formula & symmetry & system & theory & remark & result \\
\hline
CH$_{3}$CH$_{2}$OH(ads) on Mo(110) & - & - & rev-vdW-DF2 & this method missed its lab check on binding energies & harmonic free energy of adsorption at 10 Pa (200 °C) 0.32 eV; harmonic free energy of adsorption at 10 Pa (300 °C) 0.57 eV; harmonic free energy of adsorption at 10 Pa (400 °C) 0.81 eV \\
silicon (100) surface in the 2×1 reconstruction with one hydrogen atom at each end of every dimer & - & etch step (*Si)2(*SiH)CH + HCl(g) → (*Si)2CH2 + *SiHCl (HCl breaking the C-Si dimer bond; C in place of the reacting Si atom), 1.18 nm² slab model & HSE06-D3(BJ)//r2SCAN+rVV10 & not checked against measurements & adsorption energy before reaction (negative if bound) -0.28 eV; reaction energy (from the separated reactants to the product) -1.88 eV \\
gaseous SiMe(OSiH3)⁻ & - & doublet, anion of: methyl(siloxo)silicon & ωB97X-D3(BJ) & - & Si-C distance (center to ligand) 1.943 Å; Si-O distance (center to ligand) 1.773 Å; C-Si-O angle (at the central atom) 95 degrees \\
beta-Si$_{3}$N$_{4}$ & - & carbon-carbon pair (CSi–CSi), -1 charge state, S = 1/2, symmetry close to C1 & PBEsol on HSE06 geometries & this charge is never the stable one & net spin on all the C atoms 0.59 electrons; net spin on all the N atoms 0.26 electrons; net spin on all the Si atoms 0.14 electrons \\
amorphous In-Zn oxide (In:Zn = 1:3) & - & In atom (bonded to 5 O at 2.03 to 2.24 Å), defect-free, quenched sample 3 & r2SCAN with semicore states & such values missed their lab check, which had only other elements; a learned potential made the glass & quadrupole coupling C_Q of ¹¹⁵In 122 MHz \\
amorphous Ga-Zn-O with Ga:Zn = 5:1 & - & O atom (neighbours Ga at 1.84 Å (which has 3 O), Ga at 1.86 Å (4 O), Zn at 1.87 Å (4 O); 2.96 Å from the defect) at an O vacancy (charge 0; the missing O was bonded to 3 Ga; nearest metals Ga at 1.5 Å, Ga at 1.6 Å, Ga at 2.2 Å, Ga at 3.4 Å and Ga at 3.7 Å) & LAK ΔSCF on r2SCAN geometries & not checked against measurements; a learned potential made the glass & core-level O 1s binding-energy shift (relative to its element's mean in the defect-free film) -0.06 eV \\
thiophene adsorbed on TiN(111), with a full layer of NH in the places of the next N & - & coverage 1.08 per nm², intact & rev-vdW-DF2 & not checked against measurements; an idealized termination & adsorption energy (negative if bound) -0.37 eV \\
CH$_{2}$CHC* → CHCHC* + H* on Ni(111) & - & - & optB88-vdW//rev-vdW-DF2 & the same calculation in rev-vdW-DF2 missed its lab check & activation barrier from the adsorbed reactant 0.64 eV \\
ZnInGaO$_{4}$ & R3m & tin incorporated on the zinc sublattice (SnZn), orientationally averaged, ordered configuration, 1×10²⁰ cm⁻³ defects in the +2 charge state, without scattering by free carriers & PBEsol (partly with r2SCAN force constants) + T-matrix and Boltzmann transport & the same calculation in r2SCAN missed its lab check on dopants that give free carriers; the defect's scattering is probably a little low; the real, disordered material conducts heat much less well & lattice thermal conductivity at 300 K (with only the defect's force-constant change) 21.2 W/(m K) \\
conversion of aqueous [Co(H$_{2}$O)$_{6}$]²⁺ to [Co(C$_{2}$H$_{3}$O$_{3}$)(H$_{2}$O)$_{4}$]⁺ with uptake of one C$_{2}$H$_{3}$O$_{3}$⁻ and loss of 2 H$_{2}$O & - & ligand, in any protonation state: glycolate & ωB97M-V/SMD//B3LYP-D4 with 12 explicit outer waters & this method missed its lab check; the method's mean absolute error on like measurements is 1.8 log units & log10 of the binding constant at 25 °C 6.0; standard Gibbs energy of reaction at 25 °C -34.4 kJ/mol \\
Ti$_{2}$AlN & P6$_{3}$/mmc & silicon incorporated on the aluminum sublattice (SiAl) & PBEsol on r2SCAN geometries & not checked against measurements & solution energy (against bulk Si and bulk Al) -0.32 eV \\
short-circuited Ta(110)/ZrO$_{2}$(001)/Ta(110) capacitor with a polar Pca2_1 film & - & 8 cation planes thick, bcc Ta strained to fit the film, abrupt single-domain model, polarization counted from cubic fluorite, planes counted from the interface that the polarization points away from & r2SCAN+rVV10 & not checked against measurements & out-of-plane polar cation-anion offset in cation plane 2 0.29 Å; out-of-plane polar cation-anion offset in cation plane 3 0.30 Å; out-of-plane polar cation-anion offset in cation plane 4 0.31 Å; out-of-plane polar cation-anion offset in cation plane 5 0.31 Å; out-of-plane polar cation-anion offset in cation plane 6 0.32 Å; out-of-plane polar cation-anion offset in cation plane 7 0.33 Å \\
bare Ru(0001) & - & reaction [C2H3O2]* + TiCl4 → Cl* + [C2H3O2]TiCl3* at a full inhibitor layer of acetic acid (bound by AcOH → C2H3O2* + ½ H2; 7.6 per nm²), 1.57 nm² cell, gas at 10 Pa & transition-state theory on optB88-vdW//r2SCAN+rVV10 & not checked against measurements; the adsorbed precursor is ionized, so this holds only at about one per cell; with estimated vibrations & Arrhenius activation energy of the reaction from the adsorbed state (250 °C) 1.99 eV; log10 of the rate constant of the reaction from the adsorbed state in s⁻¹ (250 °C) -7.5 \\
vacancy of S beside a vacancy of S across the layer in free-standing monolayer 2H-WS2 & - & - & rev-vdW-DF2 & - & most stable charge with Fermi level in mid gap 0.00 e \\
a Si dangling bond (backed by two C and one N) near the interface of nitrided SiO2 on 4H-SiC(11-20) & - & 0.6 Å into the 4H-SiC from interface 1, total charge 0, reaction: Si• + HCl → Si-Cl + H & HISS + transition-state theory with a kT/h prefactor & one path at one site in one model; the products have a lower arrangement; not checked against measurements & log10 of the zero-point-corrected reverse rate per second (at 125 °C) 6.7; log10 of the zero-point-corrected reverse rate per second (at 400 °C) 9.5 \\
bare GaAs(110) & - & surface Ga atom (bonded to 3 As, and to O of the adsorbate; 0.5 Å below the adsorbate-free surface's top heavy atom; one of 2 alike) beside intact adsorbed MoO2Cl2, coverage 0.74 per nm² & r2SCAN ΔSCF on r2SCAN+rVV10 geometries & its lab check passed, but had no case like this & core-level Ga 2p3/2 binding-energy shift (relative to the substrate's own line) 0.11 eV; initial-state part of the Ga 2p3/2 shift (relative to the substrate's own line) -0.19 eV; final-state (screening) part of the Ga 2p3/2 shift (relative to the substrate's own line) 0.30 eV \\
AlMe2Cl adsorbed on a free monolayer of MoSe2 & - & coverage 0.66 per nm², intact & RPBE-D3//r2SCAN+rVV10 & not checked against measurements & adsorption energy (against half a free [AlMe2Cl]2 molecule) -0.08 eV \\
the aqueous oxidation of the Ge-H bond of GeH(GeH3)2-H (a cluster model of germanium) by H2O2 with H3O⁺ & - & 3 further explicit waters, etchant at 1 mol/L, its parts already together, one-step oxidation & ωB97M-V/SMD//B3LYP-D4 & this method missed its lab check; the change with temperature is unreliable; ωB97M-V's barriers for Ge and SiGe are far above those from measured etch rates & Gibbs energy barrier at 80 °C (largest rise from the reactants or any minimum reached first) 133.0 kJ/mol; log10 of the Eyring rate per bond in s⁻¹ (80 °C, 1 mol/L of preassociated etchant) -6.8 \\
surface reaction CH$_{3}$NHC* → CH$_{2}$NHC* + H* on the Ni-terminated δ-Ni$_{2}$Si(100) surface (axes b < a < c) & - & - & harmonic transition-state theory on RPBE//rev-vdW-DF2 & - & log10 of the forward rate constant in s⁻¹ (200 °C) 3.5; log10 of the forward rate constant in s⁻¹ (300 °C) 5.2; log10 of the forward rate constant in s⁻¹ (400 °C) 6.3; log10 of the backward rate constant in s⁻¹ (300 °C, per site at unit coverages) 11.4 \\
LiCu$_{2}$Ge & Fm-3m & DFT-r2SCAN optimised crystal structure & HSE06 + Boltzmann transport with a constant mean free path & the same calculation in r2SCAN missed its lab check & ordinary weak-field Hall coefficient at 295 K (negative if electron-like) 1.63 ×10⁻¹⁰ m³/C \\
ZrO$_{2}$:Zn (Pca2₁, 3.12% cation-site substitution, 1.56% of O sites vacant for charge balance) & - & Zr$_{31}$ZnO$_{63}$ SQS (one configuration), (111) film, in-plane strain +2% biaxial, single domain, long axis labelled 1, polarization axis labelled 3 with its sense taken from the fluorite parent & DFT-r2SCAN & not checked against measurements & piezoelectric constant e33 -1.26 C/m²; piezoelectric constant e31 -2.79 C/m²; piezoelectric constant e32 -2.13 C/m²; piezoelectric constant e15 -0.40 C/m²; piezoelectric constant e24 0.71 C/m² \\
α-cristobalite SiO2(101) with 4.9 single silanols per nm² & - & reaction O-SiH3* + H → O-SiH2* + H2 (hydrogen abstraction by a radical; following O-H* + SiH3(NiPr2) → O-SiH3* + HNiPr2; the grafted Si is bonded to one O of the surface), 1.63 nm² cell & transition-state theory on HSE06-D3(BJ)//r2SCAN+rVV10 with a CCSD(T) cluster correction & not checked against measurements & log10 of the rate of crossing the barrier in s⁻¹ (from the gas at 1 Torr, per free site, 100 °C) 5.0; log10 of the rate of crossing the barrier in s⁻¹ (from the gas at 1 Torr, per free site, 200 °C) 5.1; log10 of the rate of crossing the barrier in s⁻¹ (from the gas at 1 Torr, per free site, 300 °C) 5.2; log10 of the rate of crossing the barrier in s⁻¹ (from the gas at 1 Torr, per free site, 400 °C) 5.3 \\
4H-SiC & P6$_{3}$mc & beryllium incorporated on the silicon sublattice (BeSi), ground-state configuration in each charge state & DD-r2SCAN & the spin is unsure; not checked against measurements & lowest principal value of the elastic dipole (positive if it expands the crystal) (charge 0) -2.6 eV; middle principal value of the elastic dipole (positive if it expands the crystal) (charge 0) -0.9 eV; highest principal value of the elastic dipole (positive if it expands the crystal) (charge 0) 3.1 eV \\
an extra Bi atom in organosilicate glass (SiCOH) with one methyl group to each Si & - & Fermi level at mid-gap & PBEsol on r2SCAN geometries & not checked against measurements; the glass is a bond-switching model & most stable charge state 0.00 e \\